tetragonal Co5Sc4Ti (105) [P4/mmm] by DFT-r2SCAN => workfunction 4.07 eV
trigonal As2MnO6 [P-31m] by r2SCAN+U => mass density 5.29 g cm⁻³, E_hull (compound itself excluded from the hull) -57 meV per atom
cubic ordered CdTe0.75Se0.25 [P-43m] by HSE06+D3 => net magnetic moment μ 0.00 μB per atom
hexagonal B3Ru2 (20-25) [P63/mmc] by DFT (LDA) => surface formation energy 3.34 J/m^2
triclinic O28Si8WY7 [P1] by DFT-HSE06 => calculated band gap Eg 3.23 eV
monoclinic Mg2O8Te3 [C2/c] by HSE06+D3 => calculated band gap Eg 4.72 eV
Co3Os4 [R-3m], (01-12) surface by DFT-r2SCAN => surface formation energy 2.58 J/m^2
Lu3AlO6 [Cmc21] by DFT-r2SCAN => mass density 8.75 g cm⁻³, E_hull (compound itself excluded from the hull) 30 meV per atom, cohesive energy (E_coh) 7.07 eV/atom
tetragonal As2CuY (101) [P4/nmm] by DFT-r2SCAN => workfunction 4.54 eV
tetragonal CeMnSi (001) [P4/nmm] by DFT-r2SCAN => Ead (intact NH3, r2SCAN) -0.76 eV
monoclinic HfO9V3 [P21/c], element: O by r2SCAN+U => E_f(V_O) at the surface 2.98 eV
Ba11Sr4ScO16 [I4/mmm] by r2SCAN0 => mass density 5.85 g cm⁻³, E_hull (compound itself excluded from the hull) 95 meV per atom
monoclinic Na4O6 [Cc] by DFT-HSE06 => ΔHf -0.85 eV/atom
orthorhombic AsGa8P7Se32 (001) [I222] by r2SCAN+rVV10 => surface formation energy 0.18 J/m^2
WSi2O6 [C2/c] by r2SCAN+U => ΔHf -2.66 eV/atom
tetragonal Pt2Th (001) [I4/mmm] by DFT-r2SCAN => r2SCAN-calculated oxygen adsorption energy ΔE_O -0.89 eV, OH adsorption energy (r2SCAN) -1.03 eV, r²SCAN adsorption energy difference ΔE_O − ΔE_OH 0.14 eV
orthorhombic IrNdZr [Pnma] by DFT-r2SCAN (remark: 4f levels left out) => calculated band gap Eg 0.00 eV
tetragonal AcBi2Hg [P4/nmm] by DFT-PBEsol => atomic volume 30.1 Å^3/atom
orthorhombic Gd2O5Ti (100), on: cation by DFT-r2SCAN (remark: with the H2O split) => H2O adsorption energy at a metal or metalloid cation site -2.30 eV, cation-site adsorption energy of H2O relative to that of NH3 -1.15 eV
orthorhombic Nb2Pd3Se8 [Pbam] by DD-RSH-CAM with spin-orbit coupling => offset of the lowest direct gap above the band gap calculated with DD-RSH-CAM 0.08 eV
Ni7B3 [P63mc], interstitial H by DFT-r2SCAN => E_bind (single H interstitial) -0.13 eV, lattice volume expansion due to a single hydrogen interstitial 3.0 Å³, change in total magnetic moment of the cell on adding one H atom 0.00 μ_B
orthorhombic ordered SiTe0.25Se0.75 (001) [Pmn21] by r2SCAN+rVV10 => E_vac − E_CBM (semilocal DFT) 4.22 eV, ionization potential (semilocal DFT) 4.37 eV
orthorhombic B5Ir3Ta2 [Imm2] by DFT-r2SCAN => ΔHf -0.53 eV/atom
MnAl4 [I4/m], (121) surface by DFT-r2SCAN => workfunction 4.15 eV
triclinic Ba16Co15O48Pb [P-1] by r2SCAN+U => mass density 6.18 g cm⁻³, E_hull (compound itself excluded from the hull) 23 meV per atom
Ba3O2 [I41md] by DFT-r2SCAN => calculated band gap Eg 0.00 eV
Zr5TaSi4 [P4/m], (110) surface by DFT-r2SCAN => surface formation energy 2.29 J/m^2
orthorhombic ordered W0.375Mo0.625 [Pmm2] by DFT-r2SCAN => K0 290 GPa
orthorhombic CdCu2O3 [Pmmn] by DFT-r2SCAN => net magnetic moment μ 0.00 μB per atom
monoclinic Cu2Ge4Tb3 [C2/m] by DFT-r2SCAN => modulus of rigidity (G) 61 GPa, E 150 GPa
Rh5Pt2 [I4/mmm] by DFT-r2SCAN => K0 281 GPa
orthorhombic Ba3O7Sr4 [Immm] by DFT-r2SCAN => ΔHf -2.85 eV/atom